Computed values

At the PBEsol+U level, SrRhO6I [P312] shows a volume of 14.0 Å³ per atom.